crystal; space group; system; method; remark; result; measured
CuAuGa2O4; P-6m2; -; r2SCAN; -; ε_∞ (r2SCAN) 6.48; -
Hf4NbN4; I4/m; (001) surface plane; r2SCAN; on (001), nearest to Hf; "r²SCAN barrier height ΔE‡ for dissociating adsorbed NH3 0.89 eV; DFT-r2SCAN transition-state energy for bond cleavage in NH3 -0.1 eV"; -
Fe4Co5; I4/mmm; (301) surface plane, slab: large; RPBE; -; "E_ads(H) from RPBE -0.42 eV; E_ads(S) from RPBE -1.99 eV; RPBE adsorption energy difference E_ads(H) − E_ads(S) 1.57 eV"; -
Fe5Al6; Immm; -; r2SCAN; -; "v_F (rms) 2.54 10⁵ m/s; plasma frequency ω_p along a 2.84 eV; b-axis plasma frequency 1.61 eV; plasma frequency along the c axis 1.95 eV"; -
CaV3O6; Immm; (110) surface plane; RPBE; -; E_ads(H) from RPBE -0.54 eV; -
Ho3AlN; Pm-3m; -; r2SCAN; -; B_0 100 GPa; -
Mg2ZnO3; P-3m1; neutral O vacancy; r2SCAN; -; total magnetic moment change ΔM upon vacancy formation 0.00 μB; -
Ca8Y7Bi8SnSe32; C2/m; -; HSEsol; the magnetic order is undecided; total magnetic moment per atom 0.02 μB/atom; -
MoRu3P2; Pmc2_1; -; r2SCAN; -; V/N 13.3 A^3/atom; -
Mg2HgCdSe4; I-4; (110) surface plane; band alignment in G0W0 (on r2SCAN's bands); -; "IP (G0W0) 7.14 eV; E_vac − E_CBM (G0W0, most stable face) 4.64 eV"; -
Ag8SnAs7Se16; P-1; -; r2SCANh; -; total magnetic moment per atom 0.00 μB/atom; -
Y2CuGeBi; P6_3/mmc; (0001) surface plane; r2SCAN; -; work function Φ 4.54 eV; -
Y2Ir6B; Fm-3m; -; r2SCAN; -; enthalpy of formation -0.71 eV per atom; -
TlErTe2; R-3m; -; r2SCAN+rVV10; -; enthalpy of formation -1.22 eV per atom; -
Sc4Mg3; I4/mmm; -; PBEsol; -; B_0 48 GPa; -
PtCuSn2; P-3m1; -; r2SCAN; -; total magnetic moment per atom 0.00 μB/atom; -
ReBe16Sn15As32; P-4; (111) surface plane; r2SCAN; may be polar; specific surface energy 0.80 J m⁻²; -
Cu2InAlSe2S2; P1; -; r2SCAN; -; "m*_e along the lightest axis 0.16 m_e; electron effective mass in the heaviest direction 0.19 m_e; interband spacing to the next-higher band at the electron band edge 1.36 eV; smallest splitting between the lowest and next conduction bands near the conduction band minimum 1.28 eV; absolute CBM offset between spin channels 0.00 eV; lowest hole effective mass in any crystal direction 0.47 m_e"; -
CsSb (cesium monoantimonide); P2_12_12_1; -; r2SCAN+rVV10; -; B_0 14 GPa; -
Sc2Ta2C3; C2/m; -; r2SCAN; -; "crystallographic density D_x 8.56 g/cm3; energy relative to the most stable decomposition products 42 meV per atom; cohesive energy per atom 7.39 eV per atom; electronic density of states at the Fermi level N(E_F) 0.38 per eV per atom"; -
Be35AuO36; P3m1; -; r2SCAN; -; "crystallographic density D_x 3.54 g/cm3; energy relative to the most stable decomposition products 78 meV per atom; cohesive energy per atom 6.14 eV per atom"; -
K4CdAs2; R-3m; -; HSE06; -; enthalpy of formation -0.47 eV per atom; -
BaSrCaWO6; Cm; (010) surface plane; r2SCAN; -; "χ (semilocal DFT) 2.44 eV; semilocal IP 5.98 eV"; -
NiPdGe2; Pmc2_1; (110) surface plane, sites: 1; the study of adsorption in the RPA (on RPBE's orbitals and r2SCAN's structures); -; "adsorption energy of H2O in the random phase approximation -0.22 eV; adsorption energy of NH3 in the random phase approximation -0.59 eV; E_ads(H2O) − E_ads(NH3) (RPA) 0.37 eV"; -
NaInSb; P-3m1; -; r2SCAN; -; V/N 31.6 A^3/atom; -
Sc3SiS2; Cmcm; neutral V_S defect; r2SCAN; -; total magnetic moment change ΔM upon vacancy formation 0.00 μB; -
Na3Cu2FeO6; C2/m; -; r2SCAN+U; -; energy relative to the most stable decomposition products 31 meV per atom; -
Ag2MgSiS4; I-42m; neutral S vacancy; HSE06; -; total magnetic moment change ΔM upon vacancy formation 0.00 μB; -
YRe2; P6_3/mmc; (0001) surface plane; r2SCAN; -; work function Φ 2.62 eV; -
Mg2VO3; P-3m1; (10-12) surface plane; r2SCAN+U; -; IP 2.24 eV; -
Li2O (dilithium oxide); Fm-3m; -; r2SCAN+rVV10; -; enthalpy of formation -2.01 eV per atom; formation enthalpy = -142.3 kcal/mol, or -2.057 eV/atom (298 K)
Pb2TeO5; C2/c; -; HSE06; -; "calculated smallest direct band-gap energy E_g,dir 3.68 eV; calculated energy gap including spin-orbit interaction 3.25 eV"; -